Computed values

r²SCAN+rVV10 gives a perovskite (SrTiO$_3$)_4 cell with 1 H inserted interstitially and Y occupying 1 of the Ti positions (zero-stress geometry in P1, lowest-energy atomic arrangement found, axes chosen so that a$_{pc}$ ≤ b$_{pc}$ ≤ c$_{pc}$) (remark: this method missed its lab check; the cell is polar, so this may be a frozen ferroelectric's response; omits the quantum motion that keeps real SrTiO3 non-polar) an a-axis soft-mode frequency of 93 1/cm, a soft-mode frequency along the b axis of 113 1/cm, a soft-mode frequency along the c axis of 174 1/cm, a fraction of the a-axis ionic permittivity due to the soft mode of 0.24, a fractional soft-mode contribution to ε$_{ion}$ along b of 0.30 and a soft-mode fraction of the ionic dielectric constant along c of 0.15.
PBEsol predicts that Ti-site-substituted SrTiO$_3$ in the perovskite structure (1 Hf per 4 f.u.) ((001) epilayer on SrVO$_3$ with no strain relaxation, space group P4, pseudocubic axes chosen so that a ≤ b) (remark: the same calculation in r2SCAN+rVV10 missed its lab check; for one orientation of the dopants; the cell is polar, so this may be a frozen ferroelectric's response; r2SCAN+rVV10 missed a lab check of how strain shifts anatase's soft mode; omits the quantum motion that keeps real SrTiO3 non-polar) has an a-axis soft-mode frequency of 134 1/cm, a soft-mode frequency along the b axis of 134 1/cm, a soft-mode frequency along the c axis of 128 1/cm, a fraction of the a-axis ionic permittivity due to the soft mode of 0.18, a fractional soft-mode contribution to ε$_{ion}$ along b of 0.18 and a soft-mode fraction of the ionic dielectric constant along c of 0.31.
LDA predicts that rutile TiO2 with 2 Al for Ti and 1 O vacancy in 16 formula units (lowest arrangement found, (101) film at +2% biaxial strain, space group P1, the ideal rutile cell's axes) (remark: the same calculation in r2SCAN+rVV10 missed its lab check; the rutile cell can't hold a distortion that may lower it; for one orientation of the dopants; the cell is polar, so this may be a frozen ferroelectric's response; r2SCAN+rVV10 missed a lab check of how strain shifts anatase's soft mode; undoped rutile TiO2 comes out much too soft) has an a-axis soft-mode frequency of 81 1/cm, a soft-mode frequency along the b axis of 81 1/cm, a soft-mode frequency along the c axis of 81 1/cm, a fraction of the a-axis ionic permittivity due to the soft mode of 0.28, a fractional soft-mode contribution to ε$_{ion}$ along b of 0.34 and a soft-mode fraction of the ionic dielectric constant along c of 0.25.
LDA gives Al-substituted rutile TiO$_2$ (8-f.u. supercell, 2 Al_Ti, 1 oxygen vacancy) (lowest-energy configuration found, (001) film under -1% biaxial strain, space group Cm, ideal rutile axes with a ≤ b) (remark: the same calculation in r2SCAN+rVV10 missed its lab check; r2SCAN+rVV10 missed a lab check of how strain shifts anatase's soft mode; undoped rutile TiO2 comes out much too soft) an a-axis soft-mode frequency of 119 1/cm, a soft-mode frequency along the b axis of 119 1/cm, a soft-mode frequency along the c axis of 153 1/cm, a fraction of the a-axis ionic permittivity due to the soft mode of 0.11, a fractional soft-mode contribution to ε$_{ion}$ along b of 0.11 and a soft-mode fraction of the ionic dielectric constant along c of 0.54.
LDA predicts that rutile-type TiO$_2$ with 1 Ge substituted for Ti per 8 formula units ((110) thin film, 0% in-plane biaxial strain, C2/m structure, parent rutile axes a ≤ b) (remark: the same calculation in r2SCAN+rVV10 missed its lab check; for one orientation of the dopants; r2SCAN+rVV10 missed a lab check of how strain shifts anatase's soft mode; undoped rutile TiO2 comes out much too soft) has an a-axis soft-mode frequency of 83 1/cm, a soft-mode frequency along the b axis of 83 1/cm, a soft-mode frequency along the c axis of 111 1/cm, a fraction of the a-axis ionic permittivity due to the soft mode of 0.18, a fractional soft-mode contribution to ε$_{ion}$ along b of 0.18 and a soft-mode fraction of the ionic dielectric constant along c of 0.39.
PBEsol gives rutile TiO2 with 2 Al for Ti and 1 O vacancy in 16 formula units (lowest arrangement found, (110) film clamped to the lattice of RuO2, space group Cm, the ideal rutile cell's axes a ≤ b) (remark: the same calculation in r2SCAN+rVV10 missed its lab check; the rutile cell can't hold a distortion that may lower it; for one orientation of the dopants; the cell is polar, so this may be a frozen ferroelectric's response; r2SCAN+rVV10 missed a lab check of how strain shifts anatase's soft mode; undoped rutile TiO2 comes out much too soft) an a-axis soft-mode frequency of 99 1/cm, a soft-mode frequency along the b axis of 99 1/cm, a soft-mode frequency along the c axis of 94 1/cm, a fraction of the a-axis ionic permittivity due to the soft mode of 0.11, a fractional soft-mode contribution to ε$_{ion}$ along b of 0.11 and a soft-mode fraction of the ionic dielectric constant along c of 0.19.
PBEsol gives the rutile phase of TiO$_2$ (epitaxial (111) film, 50% of the misfit to MoO$_2$ accommodated elastically, space group C2/c, undistorted rutile axes with a ≤ b) (remark: the same calculation in r2SCAN+rVV10 missed its lab check; r2SCAN+rVV10 missed a lab check of how strain shifts anatase's soft mode; undoped rutile TiO2 comes out much too soft) an a-axis soft-mode frequency of 104 1/cm, a soft-mode frequency along the b axis of 104 1/cm, a soft-mode frequency along the c axis of 53 1/cm, a fraction of the a-axis ionic permittivity due to the soft mode of 0.23, a fractional soft-mode contribution to ε$_{ion}$ along b of 0.23 and a soft-mode fraction of the ionic dielectric constant along c of 0.10.
r²SCAN+rVV10 predicts that SrTiO$_3$ perovskite with 1 W on Ti sites and 1 strontium vacancy per 8 f.u. (lowest arrangement found, stress-free, space group R3, pseudocubic axes a ≤ b ≤ c) (remark: this method missed its lab check; the cell is polar, so this may be a frozen ferroelectric's response; omits the quantum motion that keeps real SrTiO3 non-polar) has an a-axis soft-mode frequency of 123 1/cm, a soft-mode frequency along the b axis of 123 1/cm, a soft-mode frequency along the c axis of 123 1/cm, a fraction of the a-axis ionic permittivity due to the soft mode of 0.22, a fractional soft-mode contribution to ε$_{ion}$ along b of 0.22 and a soft-mode fraction of the ionic dielectric constant along c of 0.22.
r²SCAN+rVV10 gives TiO$_2$:Mg (rutile, 2 Mg_Ti + 2 V_O in 8 f.u.) (most stable of the configurations tested, unstressed P1 structure, axes as in ideal rutile with a ≤ b) (remark: this method missed its lab check; the rutile cell is probably only metastable; undoped rutile TiO2 comes out much too soft) an a-axis soft-mode frequency of 266 1/cm, a soft-mode frequency along the b axis of 131 1/cm, a soft-mode frequency along the c axis of 435 1/cm, a fraction of the a-axis ionic permittivity due to the soft mode of 0.10, a fractional soft-mode contribution to ε$_{ion}$ along b of 0.13 and a soft-mode fraction of the ionic dielectric constant along c of 0.16.
r²SCAN+rVV10 predicts that B-doped anatase TiO$_2$ with 2 B substituting for Ti and 1 oxygen vacancy per 16 formula units (most stable of the configurations tested, unstressed P-1 structure, axes as in ideal anatase with a ≤ b) (remark: this method missed its lab check) has an a-axis soft-mode frequency of 272 1/cm, a soft-mode frequency along the b axis of 216 1/cm, a soft-mode frequency along the c axis of 316 1/cm, a fraction of the a-axis ionic permittivity due to the soft mode of 0.10, a fractional soft-mode contribution to ε$_{ion}$ along b of 0.22 and a soft-mode fraction of the ionic dielectric constant along c of 0.14.
PBEsol gives Ti-site-substituted SrTiO$_3$ in the perovskite structure (1 Si per 8 f.u.) (relaxed to zero stress, R-3 symmetry, referred to the pseudocubic cell with a ≤ b ≤ c) (remark: the same calculation in r2SCAN+rVV10 missed its lab check; omits the quantum motion that keeps real SrTiO3 non-polar) an a-axis soft-mode frequency of 49 1/cm, a soft-mode frequency along the b axis of 49 1/cm, a soft-mode frequency along the c axis of 49 1/cm, a fraction of the a-axis ionic permittivity due to the soft mode of 0.41, a fractional soft-mode contribution to ε$_{ion}$ along b of 0.41 and a soft-mode fraction of the ionic dielectric constant along c of 0.41.
r²SCAN+rVV10 predicts that a (001) superlattice of rock-salt MgO and BeO (4 and 2 cation planes in turn, stress-free, space group Pmn21, pseudocubic axes a ≤ b) (remark: this method missed its lab check; the rock-salt cell is probably only metastable) has an a-axis soft-mode frequency of 380 1/cm, a soft-mode frequency along the b axis of 380 1/cm, a soft-mode frequency along the c axis of 266 1/cm, a fraction of the a-axis ionic permittivity due to the soft mode of 0.25, a fractional soft-mode contribution to ε$_{ion}$ along b of 0.25 and a soft-mode fraction of the ionic dielectric constant along c of 0.18.